First-principles data

Within DFT-HSE06, rhombohedral ordered HfAuIn0.5Ga0.5 [R3m, No. 160] (2 + 2 superlattice) is found to have a calculated VBM–CBM gap of 0.66 eV.
Within HSE06+D3, a two-dimensional (2D) nanosheet of ZrSeHI (two layers, parallel, Se over H) (remark: doubtful) is found to have an electron affinity χ of 2.33 eV.
hexagonal KBaSb [P63/mmc, No. 194] was studied in vdW-DF-C09, where its c33 equals 56.18 GPa, its c44 equals 17.04 GPa, its Poisson's ratio (Hill) equals 0.258, its polycrystalline longitudinal elastic wave velocity vl equals 3.300 km s⁻¹, its vt (polycrystal) equals 1.886 km s⁻¹ and its θD from elastic constants equals 186.7 K.
NbPtSi [Pnma] was studied in BEEF-vdW, where its D(E) averaged from about 0.4 eV below to about 0.4 eV above EF equals 0.572 states/eV per atom.